DFT results

| formula | space group | system | theory | remark | surface energy [J/m2] |
|---|---|---|---|---|---|
| Ca5Pd4Ag (110) | P4/mmm | film thickness 7.4 Å | r2SCAN+SOC | doubtful: it includes the strain energy of another functional's geometry | 0.79 |
| Nb3Mo2Ru | Cmmm | (010) surface, 20.2 Å film | r2SCAN+SOC | doubtful: it includes the strain energy of another functional's geometry | 2.67 |